{"formula": "YCu3Ge", "sg": "P4mm", "case": "on the lattice of YPt3Ge", "xc": "GAM", "electronic DOS in a window of about ±0.2 eV centered on the Fermi energy [states/eV per atom]": 0.667}
{"formula": "Ge6SSeTe4", "sg": "P3m1", "case": "-2% isotropic strain within the (0001) plane", "xc": "r²SCAN+rVV10", "ΔE vs. the undeformed cell [meV/atom]": 6.448, "average in-plane stress (tensile positive) [GPa]": -2.047}